DFT results

| formula | symmetry | functional | long-wave birefringence by independent particles | long-wave refractive index by independent particles |
|---|---|---|---|---|
| trigonal Mg2SnS2Cl4 | P-3m1, No. 164 | r²SCAN+rVV10 with independent particles and HSE06's gap, at long wavelengths | 0.105 | 2.04 |
| triclinic Y4Si3H4Br4F10 | P-1, No. 2 | r²SCAN with independent particles and HSE06's gap, at long wavelengths | 0.235 | 1.80 |
| orthorhombic MnSnO3 | Pnma, No. 62 | r²SCAN+U with independent particles and r²SCAN+U's gap, at long wavelengths | 0.009 | 2.09 |